Computed values

clean Cu(111), ordered monolayer of the thiol C2H6S (R-SH → RS* + ½ H2, R = ethyl), grafting density 5.21 molecules/nm², 2 per simulation cell; rev-vdW-DF2 (remark: not checked against measurements; without the metal adatoms that real thiolates bind); reaction energy per molecule (from the uncoated surface and the gas, negative if favourable) -1.18 eV; reaction energy per area (from the uncoated surface and the gas, negative if favourable) -6.1 eV/nm²
bare Co(0001), ordered monolayer of the alkyne C14H26 (R-C≡CH → RCC* + ½ H2, R = dodecyl), 4.76 molecules per nm², 1 per cell; BEEF-vdW on rev-vdW-DF2 geometries (remark: not checked against measurements); reaction energy per molecule (from the uncoated surface and the gas, negative if favourable) -2.09 eV; work function of the uncoated surface 5.13 eV
bare Mo(110), ordered monolayer of the carboxylic acid C12H24O2 (R-COOH → RCOO* + ½ H2, R = undecyl), 4.77 molecules per nm², 1 per cell; optB88-vdW on rev-vdW-DF2 geometries (remark: not checked against measurements; a carboxylate has bent over, and binds through its carbon too); reaction energy per molecule (from the uncoated surface and the gas, negative if favourable) -3.56 eV
unmodified Cu$_{2}$O (111) surface, ordered monolayer of the phosphonic acid C10H6F17O3P (R-PO(OH)2 → RPO3H* + H*, R = 1H,1H,2H,2H-perfluorodecyl, H* on a surface anion), grafting density 3.23 molecules/nm², 1 per simulation cell; BEEF-vdW on rev-vdW-DF2 geometries (remark: not checked against measurements; a non-stoichiometric surface may be more stable; includes a rearrangement of the surface); reaction energy per molecule (from the uncoated surface and the gas, negative if favourable) -2.94 eV
unmodified HfO$_{2}$(-111) in the monoclinic phase, ordered monolayer of the carboxylic acid C12H24O3 (R-COOH → RCOO* + H*, R = 11-hydroxyundecyl, H* on a surface anion), grafting density 4.58 molecules/nm², 2 per simulation cell; optB88-vdW on rev-vdW-DF2 geometries (remark: not checked against measurements); reaction energy per molecule (from the uncoated surface and the gas, negative if favourable) -3.53 eV
clean W(110), ordered monolayer of the sulfonic acid C4H10O3S (R-SO3H → RSO3* + ½ H2, R = butyl), grafting density 4.04 molecules/nm², 2 per simulation cell; optB88-vdW on rev-vdW-DF2 geometries (remark: not checked against measurements); reaction energy per molecule (from the uncoated surface and the gas, negative if favourable) -2.90 eV
bare α-Al2O3(0001), ordered monolayer of the sulfonic acid C6H6O3S (R-SO3H → RSO3* + H*, R = phenyl, H* on a surface anion), 3.41 molecules per nm², 2 per cell; optB88-vdW on rev-vdW-DF2 geometries (remark: not checked against measurements); reaction energy per molecule (from the uncoated surface and the gas, negative if favourable) -3.38 eV
unmodified TiN (100) surface, ordered monolayer of the phosphonic acid C4H11O3P (R-PO(OH)2 → RPO3H* + ½ H2, R = butyl), grafting density 3.2 molecules/nm², 2 per simulation cell; rev-vdW-DF2 (remark: not checked against measurements); reaction energy per molecule (from the uncoated surface and the gas, negative if favourable) -3.31 eV; reaction energy per area (from the uncoated surface and the gas, negative if favourable) -10.6 eV/nm²; work function of the uncoated surface 3.19 eV